Calculated properties

Ca2LaAgF8 [I4/mmm] / r²SCAN / shear modulus μ 32 GPa / Young modulus 85 GPa
MgAg4In [No. 12] / r²SCAN / ΔE_f -0.11 eV atom⁻¹